Computed values

We ran RPBE on Pt-doped Rh Σ5 (210)[001] symmetric tilt grain boundary (fcc) (Γ = 1/0.81 atoms/nm²) (remark: the same calculation in r2SCAN missed its lab check) and found that its energy change on moving the solute from a substitutional site in bulk Rh to the most stable segregation site is -0.25 eV.

We ran r2SCAN meta-GGA on one Cl atom replacing one O atom in amorphous Ga-Zn oxide (Ga:Zn atomic ratio 5:1) (charge +1, as a chloride ion, with Cl bonded to Ga at 2.16 Å, Ga at 2.30 Å) (remark: a learned potential made the glass) and found that its largest harmonic vibrational wavenumber with only the defect atoms free to move is 350 cm-1 and its Bader effective charge of that Cl is -0.55 e.

We ran r²SCAN+rVV10 on Li and Si co-doped wurtzite GaN (12.5% and 25% of cation sites, respectively) (fully relaxed, one Ga30Si12Li6N48 SQS, uniform switching through the layered hexagonal (P6_3/mmc) structure) (remark: this method missed its lab check; real films switch at far lower fields) and found that its intrinsic coercive field for forward switching, from the steepest slope of the energy path is 45.0 MV/cm and its backward intrinsic coercive field (maximum-slope estimate from the switching path) is 51.2 MV/cm.

When the reaction MoH2Cp2* → MoHCp2* + H* on Mo(321) precovered with 6.6 CO per nm² (A = 1.67 nm²) is calculated with r²SCAN+rVV10//rev-vdW-DF2 (remark: the same calculation in rev-vdW-DF2 missed its lab check on clean surfaces' barriers), the apparent activation barrier, referenced to the gas-phase reactant is -3.31 eV and the ETS(covered) − ETS(clean), both relative to the gas phase is 1.70 eV.

When the gas-phase protolysis HfF4 + (CH3)3CNH2 → Hf((CH3)3CNH)F3 + HF is calculated with collision-limit rate theory on r²SCAN-D4//ωB97X-D3(BJ) (remark: the same calculation in ωB97M-V missed its lab check on rates; no saddle was found, and the real rate may be far lower), the log10 of an upper limit on the rate constant (cm³ molecule⁻¹ s⁻¹) at 100 °C in the high-pressure limit is -24.5, the log10 of an upper limit on the rate constant (cm³ molecule⁻¹ s⁻¹) at 200 °C in the high-pressure limit is -21.5, the log10 of an upper limit on the rate constant (cm³ molecule⁻¹ s⁻¹) at 300 °C in the high-pressure limit is -19.5 and the log10 of an upper limit on the rate constant (cm³ molecule⁻¹ s⁻¹) at 400 °C in the high-pressure limit is -18.2.

When Cl on O's site next to Ta on Zr's site in monoclinic ZrO2 (space group P21/c) (charge -2, on the O site with 3 Zr at 2.05 to 2.16 Å, atom: Cl with 3 Zr at 2.44 to 3.31 Å, 1 Ta at 2.46 Å and 8 O at 2.66 to 3.13 Å, part of the defect) is calculated with r2SCAN meta-GGA, the ground-state q_Bader(Cl) is -0.70 e.

We ran r²SCAN+rVV10 on the reaction Ge2H5* + H* → GeH2* + GeH4(g) (elimination from an adsorbed fragment; the group's GeH3 leaves with the other site's H, and its Ge atom bonds to that site) at the two atoms of one dimer (Ge-Ge2H5 and Ge-H) on otherwise passivated Si(001)-(2×1):H surface (simulation cell of area 2.36 nm²) (remark: other bonds change too) and found that its zero-point vibrational energy correction to the reaction energy with the products separated is -0.08 eV.

We ran optB88-vdW on rev-vdW-DF2 geometries on an ordered monolayer of the carboxylic acid C12H24O2 (R-COOH → RCOO* + H*, R = undecyl, H* on a surface anion) on wurtzite ZnO, clean (10-10) surface (remark: not checked against measurements; a small difference, which magnifies errors) and found that its incremental reaction energy per added molecule (2.98 → 3.98 nm⁻², negative if exothermic) is -2.6 eV and its incremental reaction energy per added molecule (3.98 → 4.47 nm⁻², negative if exothermic) is -2.5 eV.

When an O atom (bonded to 1 In and 3 Zn; 3.66 Å from the defect) at interstitial H (charge +1; as a hydroxyl; nearest metals Zn at 2.4 Å, Zn at 2.4 Å, Zn at 2.5 Å, Zn at 2.7 Å and In at 2.7 Å) in amorphous oxide with a metal composition of In:Ga:Zn = 1:1:4 is calculated with HSE06 on r²SCAN geometries (remark: such values missed their lab check; a learned potential made the glass), the ¹⁷O C_Q is -2.26 MHz.

When the Mg(Hf)–Nb(Hf) center in monoclinic HfO2 (space group P21/c) (charge 0, spin 1/2, about C1 symmetry, nucleus: Hf with 7 O at 2.03 to 2.23 Å, 2.17 Å from the atom with the most spin) is calculated with HSE06 hybrid DFT (remark: this charge is never the stable one; the isotropic part lacks core polarization), the smallest-magnitude principal value of the ¹⁷⁷Hf hyperfine tensor is -17.9 MHz, the ¹⁷⁷Hf HFC principal value Aii (second largest in magnitude) is -18.5 MHz and the largest-magnitude principal value of the ¹⁷⁷Hf hyperfine tensor is -20.7 MHz.

When the intermediate in the aqueous oxidation of the Si-Ge bond of SiH2(GeH3)-GeH3 (a cluster model of SiGe) by H2O2 (6 further explicit waters, etchant at 1 mol/L, multistep oxidation; at this point: adduct) is calculated with B3LYP-D4/C-PCM, the silicon–germanium separation along the bond to the leaving group is 2.409 angstrom, the interatomic distance between Si and O in the new bond is 1.940 angstrom and the new bond–leaving group bond angle is 85 °.

We ran r2SCAN meta-GGA on one impact of a neutral 25 eV Ar atom on H-saturated Si(111) (one H per top Si) after 7.8 nm⁻² of exchange, Br replacing H (θ = 0°, impact point 0.1 Å from the uppermost Si atom, impact parameter 0.10 Å to an Br at +2.2 Å and 0.10 Å to an Si at 0 Å relative to the top, Ts = 0 K, at the instant of maximum projectile force) (remark: not checked against measurements; one trajectory, not a mean) and found that its potential energy V (zero for the slab at rest with the projectile far away) is 17.80 eV.

When an O atom (neighbours Ga at 1.88 Å (which has 5 O), In at 2.08 Å (5 O), In at 2.10 Å (6 O)) in amorphous oxide with a metal composition of In:Ga:Zn = 3:2:1 (undefected host, quenched structure no. 8) is calculated with r²SCAN ΔSCF (remark: not checked against measurements; a learned potential made the glass), the EB(O 1s) − ⟨EB(O 1s, defect-free film)⟩ is -0.46 eV.

When the etch step (*O)3Si(CH3) + HF(g) + NH3(g) → (*O)3SiF + CH4(g) + NH3(g) (HF replacing CH3, with NH3 as the proton's relay) on α-cristobalite SiO2(101) with 4.9 Si-CH3 per nm² (1.63 nm² cell) is calculated with r²SCAN+rVV10, the E_HOMO of the reacted slab (E_vac = 0, any gas product removed) is -7.53 eV, the E_LUMO of the reacted slab (E_vac = 0, any gas product removed) is -0.75 eV and the change in perpendicular dipole moment per cell from the starting surface to the end of the step (positive towards the vacuum, any evolved gas removed) is -0.20 e Å.

We ran DFT (PBEsol) on Co on Ag's site at the 1/2⟨110⟩ edge dislocation in Ag (space group Fm-3m) (Burgers vector 1/2⟨110⟩, line along ⟨112⟩, glide plane (111), one defect per 9.9 Å of line) (remark: the same calculation in r2SCAN missed its lab check) and found that its defect–dislocation binding energy, positive for attraction is 0.12 eV.

We ran r2SCAN meta-GGA on the Si(Ga)–Va(Ga) center in hexagonal GaN (charge 0, C1 symmetry, local vibrational mode: the 6th highest of 7, in a phonon gap) (remark: the ground state's spin is unsure) and found that its angle between the c axis and the displacement of the defect Si atom is 69 °.

We ran ωB97X-D3(BJ) on the transition state for gas-phase oxidative addition of NH3 to IrH(PF3)3 to give IrH2(NH2)(PF3)3 (along the singlet reaction coordinate) and found that its imaginary frequency magnitude is 1380 cm-1 and its overall charge on the first reactant's atoms by Hirshfeld (stockholder) partitioning is 0.04 e.

When outward diffusion of H at the Si/Ti-terminated C54-TiSi2(131) surface (axes a < b < c, the most weakly bound atom of an adsorbed layer of 9.5 H atoms/nm² (7 per cell), with the others left on the surface, from its most stable site up to 2.15 Å deep to that on the surface) is calculated with BEEF-vdW on rescaled rev-vdW-DF2 geometries (remark: not checked against measurements), the Ea (overall, without ZPE) is 0.18 eV.

We ran DD-PBE0 on HSE06 geometries on the Si(Hf)–H(i) center in HfSiO4 (space group I41/amd) (charge state +2, total spin 1/2, approximate point group C1) and found that its summed spin population Σρ(H) is 0.00 electrons, its summed spin population Σρ(Hf) is -0.01 electrons, its summed spin population Σρ(O) is 1.03 electrons and its summed spin population Σρ(Si) is -0.01 electrons.

When interstitial N diffusion in Ta2AlC (tantalum aluminum carbide) (space group P63/mmc) (along the fastest axis, parallel to the (001) plane, NH3 and H2 partial pressures of 1 bar each, dilute-solution approximation, compound formation neglected) is calculated with PBEsol + harmonic transition-state theory on rescaled r²SCAN geometries and vibrations (remark: not checked against measurements; one saddle of the network is mostly a move of host atoms, with an assumed prefactor; beyond the dilute limit, so only a formal value), the log₁₀ of the permeability Φ (atoms m⁻¹ s⁻¹) at 100 °C is -3.0, the log₁₀ of the permeability Φ (atoms m⁻¹ s⁻¹) at 400 °C is 8.9 and the log₁₀ of the permeability Φ (atoms m⁻¹ s⁻¹) at 800 °C is 14.5.

When the reaction Ga* + 3 F* + 2 N2H4(g) → Ga vacancy + GaF3(N2H4)2(g) at a top Ga atom (originally bonded to 5 F) on GaF3(01-12) at its fivefold site (cell area 2.01 nm²) is calculated with RPBE//r²SCAN+rVV10 (remark: not checked against measurements), the overall reaction energy per removed atom is 0.36 eV.

When the reaction Si3H8* → SiH3SiHSiH3* + H* on Si-terminated NiSi2(111) precovered with 8.7 Cl per nm² (1.15 nm² cell) is calculated with r²SCAN+rVV10//rev-vdW-DF2 (remark: not checked against measurements; the surface itself rearranges), the energy change of the surface reaction, each species adsorbed on its own is 0.86 eV.

We ran LAK on r²SCAN geometries on a Zn atom (bonded to 4 O at 1.90 to 2.12 Å) in amorphous oxide with a metal composition of In:Ga:Zn = 1:3:6 (undefected host, quenched structure no. 7) (remark: such values missed their lab check; a learned potential made the glass; the sign means little, as η is near 1) and found that its ⁶⁷Zn NMR quadrupolar coupling parameter C_Q is -23.7 MHz.

We ran HSE06 on r²SCAN geometries on a Ga atom (bonded to 5 O; 3.94 Å from the defect) at an O vacancy with one H 2.2 Å away (charge -1; as H on metal; the missing O was bonded to 2 In and 1 Ga; the metals nearest to the vacant site are In at 1.4 Å, In at 1.9 Å, Ga at 2.9 Å, Zn at 3.0 Å and Ga at 3.1 Å) in low-density a-InGaZnO4 model with ρ = 5.53 g·cm⁻³ (remark: such values missed their lab check; a learned potential made the glass; it may ionize in a larger cell; metals trap two of the electrons, and in HSE06 such forms are almost never as stable as charge +1; the sign means little, as η is near 1) and found that its ⁷¹Ga quadrupolar coupling constant C_Q is -21.8 MHz.

When Sb on Ti's site in Ti2AlN (space group P63/mmc) is calculated with PBEsol on r²SCAN geometries (remark: not checked against measurements), the solution energy of Sb relative to bulk Sb and bulk Ti is 4.14 eV.

When Br(i) in MoN (molybdenum nitride) (space group Pnma) (minimum-energy configuration, Br_N plus kicked-out N, Br coordination 6 Mo + 8 N, off-lattice host N, Br2(g) as the Br reservoir) is calculated with r2SCAN meta-GGA (remark: not checked against measurements; the defect's cell may have distorted, which slightly raises its energy; the small cell strains the interstitial, raising its energy), the E_sol (no ZPE) is 7.94 eV and the E_sol (with ZPE) is 7.98 eV.

When Nb on Si's site in 4H-SiC (space group P63mc) (4H polytype, charge 0, spin 1/2, on the quasi-cubic site of Si, about C1 symmetry, nucleus: Si with 4 C at 1.86 to 1.91 Å, 3.03 Å from the atom with the most spin) is calculated with HSE06 hybrid DFT (remark: not fully relaxed; the isotropic part lacks core polarization), the ²⁹Si isotropic hyperfine coupling constant is -58.3 MHz and the A_dip(²⁹Si) (A∥ = A_iso + 2A_dip) is -1.75 MHz.

We ran r²SCAN+rVV10//rev-vdW-DF2 on Si2H6* on Si-terminated tetragonal MoSi2(112) with I* preadsorbed at 5.6 nm⁻² (A = 1.24 nm²) (remark: the same calculation in rev-vdW-DF2 missed its lab check on clean surfaces; the surface itself rearranges; the search may have missed a lower arrangement of the layer) and found that its adsorbate binding energy (negative = attractive) is -0.37 eV and its change in E_ads with respect to the pristine surface (positive = less strongly bound) is 0.01 eV.

When a short-circuited Pt(111)/wurtzite Al0.67Sc0.33N(0001)/Pt(111) capacitor (8 cation planes thick, ordered alloy with zigzag chains of the rarer cation, fcc Pt strained to fit the film, abrupt single-domain model, polarized from bottom to top, with one added N atom in the bottom electrode, one per 55 Å², neutral cell, planes counted from the interface that the polarization points away from) is calculated with r²SCAN+rVV10 (remark: not checked against measurements), the ΔE_band relative to EF at cation plane no. 7 (defective − defect-free) is 0.01 eV and the ΔE_band relative to EF at cation plane no. 8 (defective − defect-free) is 0.01 eV.

We ran HSE06 hybrid DFT on Hf on Al's site next to Zr on Al's site in alpha-Al2O3 (space group R-3c) (in its lowest form at each charge) (remark: not checked against measurements) and found that its ΔEf (q = 0) at a hydrostatic volume change ΔV/V0 = -1.5% is 553 meV, its ΔEf (q = 0) at a hydrostatic volume change ΔV/V0 = +1.5% is -534 meV, its strain-induced shift in formation energy under -2% in-plane biaxial strain on (001), charge state q = 0 is 1448 meV, its strain-induced shift in formation energy under +2% in-plane biaxial strain on (001), charge state q = 0 is -1380 meV, its strain-induced shift in formation energy for the lowest-energy defect orientation, uniaxial stress along [100], -1% strain, q = 0 is 248 meV and its strain-induced shift in formation energy for the lowest-energy defect orientation, uniaxial stress along [100], +1% strain, q = 0 is -247 meV.

When the C(N)–Va(N) center in BN (space group F-43m) (charge 0, Cs symmetry, atom: the defect's C, with 4 B as neighbours) is calculated with RPBE at r²SCAN's lattice, the Einstein frequency along the stiffest axis (all other atoms fixed) is 1050 cm-1.

We ran r²SCAN+rVV10 on the band of the antisymmetric deformation of CH3 bonded to Pt (mixed with the bend of CH bonded to two C and Pt; 6 modes per cell) at the reacting site after the step Pt(MeCp)Me3 → C9H15Pt* + H* (Pt(MeCp)Me3 dissociates at a C-H bond of the ring's methyl) on Ru(0001) + 1/4 ML O (hcp hollows, 2×2) (simulation cell of 1.0 nm²) (remark: such values missed their lab check in r2SCAN+rVV10; the product may have lower forms) and found that its lowest harmonic frequency in the band is 1436 cm-1 and its ν̃_harm of the band's highest-wavenumber component is 1465 cm-1.